DFT (r2SCAN) run on barium magnesium iridium oxide (Ba2MgIrO6) (Fm-3m) finished: rms displacement along one axis at 298 K (Ba) = 0.073 Å, rms displacement along one axis at 298 K (Mg) = 0.073 Å, rms displacement along one axis at 298 K (Ir) = 0.051 Å, rms displacement along one axis at 298 K (O) = 0.081 Å
DFT (r2SCAN) run on YCuAl intermetallic (P-62m) finished: rms displacement along one axis at 298 K (Y) = 0.082 Å, rms displacement along one axis at 298 K (Cu) = 0.092 Å, rms displacement along one axis at 298 K (Al) = 0.086 Å
DFT (r2SCAN) run on K1 La1 O12 P4 (P2_1) finished: rms displacement along one axis at 298 K (K) = 0.152 Å, rms displacement along one axis at 298 K (La) = 0.079 Å, rms displacement along one axis at 298 K (P) = 0.085 Å, rms displacement along one axis at 298 K (O) = 0.119 Å
DFT (r2SCAN) run on Y3Al2 (P42/mnm) finished: rms displacement along one axis at 298 K (Y) = 0.093 Å, rms displacement along one axis at 298 K (Al) = 0.096 Å